DFT results

| crystal | space group | case | theory | remark | result |
|---|---|---|---|---|---|
| amorphous In-Ga-Zn-O (In:Ga:Zn = 3:1:2) | - | O atom (bonded to 3 In and 1 Zn at 2.10 to 2.38 Å), defect-free, melt-quenched sample 4 | HSE06 on r2SCAN geometries | such values missed their lab check; a learned potential made the glass | C_Q (e²qQ/h) of ¹⁷O 3.65 MHz |
| (101) surface of α-cristobalite SiO₂ with a single-silanol density of 4.9 nm⁻² | - | surface O atom (bonded to Si, and to Si of the adsorbate; 0.4 Å below the adsorbate-free surface's top heavy atom) beside the adsorbed product of the step O-SiCl3* + NH3 → O-SiCl2(NH2)* + HCl (earlier: SiCl4 binds at O-H and loses Cl as HCl), adsorbed at a surface density of 0.61 × 10¹⁴ per cm² | r2SCAN on r2SCAN+rVV10 geometries | the product may have lower forms | initial-state Bader charge of O (no core hole) -1.63 e; QTAIM charge of O in the presence of the core hole, including the hole's charge -0.91 e |
| bare Cu(111) | - | inhibitor layer of aniline (bound by aniline → C6H6N* + ½ H2), 1.48 nm² cell | rev-vdW-DF2//r2SCAN+rVV10 | r2SCAN+rVV10 missed its lab check on layers' densities and losses; the full layer is unfavourable at 200 °C and 100 Pa | reaction energy per molecule for raising the grafting density from 4.7 to 5.4 nm⁻² 0.33 eV; reaction energy per molecule for raising the grafting density from 5.4 to 6.1 nm⁻² 4.94 eV |
| amorphous phase of InGaZnO₄ (3 K/ps quench) | - | O atom (bonded to 3 In; 2.97 Å from the defect) at an O vacancy holding one H (charge +1; as H on metal; the missing O was bonded to 3 In and 1 Zn; nearest metals Zn at 2.0 Å, In at 2.0 Å, In at 2.7 Å, In at 3.1 Å and Ga at 3.3 Å) | HSE06 on r2SCAN geometries | such values missed their lab check; a learned potential made the glass | C_Q (e²qQ/h) of ¹⁷O 3.98 MHz |
| the aqueous cleavage of the Ge-H bond of GeH(SiH3)F-H (a cluster model of SiGe) by F⁻ | - | 3 further explicit waters, etchant at 1 mol/L, associative path | ωB97M-V/SMD//B3LYP-D4 | this method missed its lab check; the change with temperature is unreliable; ωB97M-V's barriers for Ge and SiGe are far above those from measured etch rates | Gibbs energy of activation at 80 °C taken as the largest increase from the reactants or any preceding minimum 156.8 kJ mol⁻¹; log10 of the Eyring rate constant per bond (s⁻¹) at 80 °C and 1 M etchant -10.3 |
| CH₂NH(ads) → CH₂(ads) + NH(ads) on Ir(111) | - | - | rev-vdW-DF2 | not checked against measurements | reaction energy at infinite separation of the adsorbed species -0.06 eV |
| initially clean TiN(100) with 5.6 nm⁻² of N replaced, each by 3 Cl | - | periodic surface cell, 0.71 nm² in area | RPBE//r2SCAN+rVV10 | a rebuilt layer, which a real surface needn't reach | E_vac − EF 5.36 eV; work function change relative to the unmodified surface 2.72 eV |
| amorphous GaZnO_x (Ga/Zn = 1/2) | - | O atom (bonded to 4 Zn; 3.01 Å from the defect) at an O vacancy holding one H (charge -1; as H on metal; the missing O was bonded to 4 Zn; nearest metals Zn at 1.6 Å, Zn at 1.8 Å, Zn at 1.9 Å, Zn at 2.1 Å and Zn at 2.9 Å) | r2SCAN meta-GGA | not checked against measurements; a learned potential made the glass; it may ionize in a larger cell; metals trap two of the electrons, and in HSE06 such forms are almost never as stable as charge +1; without the cell's charged background, about 0.2 eV higher per unit of positive charge; with the core hole its sign may differ | initial-state O 1s binding energy relative to the average for oxygen in the defect-free film -0.64 eV; change in the atom's initial-state O 1s binding energy on introducing the defect -0.26 eV |
| gaseous H2CN | - | name: methaniminyl radical | B2GP-PLYP-D3(BJ)//ωB97X-D3(BJ) | - | adiabatic EA 0.49 eV |
| P on the Sc sublattice at the Σ5 (210)[001] symmetric tilt GB of Cu3Au-type Al₃Sc | - | 1 solute atom per 1.12 nm² | r2SCAN meta-GGA | not checked against measurements; a lower, rearranged form isn't counted | ΔW_sep per solute atom (Rice-Wang), solute at the most stable site of either fracture surface, negative for embrittlement -0.74 eV; ΔW_sep per unit area with the solute on its preferred fracture surface, at the most stable site -0.11 J m⁻²; free-surface segregation energy ΔE_seg^FS in Al₃Sc, relative to the solute on a substitutional bulk site, for the most stable site on either fracture surface (negative = segregation favored) -2.20 eV |
| bilayer-stepped 4H-SiC(0001̄), otherwise H-saturated | - | reaction CH3* + H* → CH2* + H2(g) (elimination from an adsorbed fragment; the group's H leaves with the other site's H, and its C atom bonds to that site) at an atom of a step's edge and the lower terrace's nearest (Si-CH3 and C-H), slab model with a 2.62 nm² lateral cell | rev-vdW-DF2//r2SCAN+rVV10 | not checked against measurements | overall reaction energy, products separated 2.32 eV; energy change of reaction up to the adsorbed products 2.27 eV; desorption energy E_des (gaseous product) 0.05 eV |
| cubic RuAl (ruthenium aluminide) | No. 221 | brittle cleavage parallel to the (100) crystallographic plane, complementary Ru- and Al-terminated surfaces, initial interplanar distance 1.49 Å at the cleavage plane | RPBE on rescaled r2SCAN geometries | not checked against measurements; may be of another magnetic state | work of cleavage into two relaxed (1×1) surfaces 4.92 J m⁻²; sum of the unrelaxed surface energies of the two cleavage faces (γ1 + γ2) 5.33 J m⁻²; rigid-block cohesive strength estimated at the separation of maximum traction in r2SCAN 32.8 GPa |
| clean silicon (001) 2×1 surface with one arsenic atom just beneath the site | - | reaction SiH4(g) → SiH3* + H* (dissociative adsorption) at the two atoms of one dimer (bare Si and bare Si), slab model with a 2.36 nm² lateral cell | transition-state theory on r2SCAN+rVV10 | this method missed its lab check on barriers | log rate (base 10, s⁻¹ per free site) with the gas at 1 Torr as the initial state, at 400 °C 2.7; log rate (base 10, s⁻¹ per free site) with the gas at 1 Torr as the initial state, at 600 °C 2.8; log rate (base 10, s⁻¹ per free site) with the gas at 1 Torr as the initial state, at 800 °C 2.9; log rate (base 10, s⁻¹ per free site) with the gas at 1 Torr as the initial state, at 1000 °C 3.0; log10 k_ads→TS (k in s⁻¹) at 400 °C 9.9; log10 k_ads→TS (k in s⁻¹) at 600 °C 10.5 |
| SiO₂/Si(001) system with nitrogen incorporation | - | Si atom (bonded to 2 O at 1.62 to 1.64 Å and 2 Si at 2.33 Å; 0.7 Å into the Si from the interface) in a stack | HSE06 hybrid DFT | one small model of the interface | Si IAO charge (ground state) 1.07 e |
| a-HfO₂ (6.7 OH/nm²) | - | reaction OH* + BuNH2 → C4H10N* + H2O (BuNH2 = butylamine), 1.19 nm² of surface per supercell | r2SCAN+rVV10 | this method missed its lab check on barriers; one patch of a glass that a learned potential made | surface reaction barrier starting from the adsorbed state 1.26 eV; apparent activation energy relative to the separated reactants -0.24 eV |
| gaseous SiH2I2 | - | - | PBE0-D3(BJ) | - | Si-H bond distance, center to ligand 1.477 angstrom; Si-I bond distance, center to ligand 2.431 angstrom; central Si atomic charge from intrinsic atomic orbitals 0.50 e; net atomic charge of the central silicon atom by Bader partitioning 2.46 e |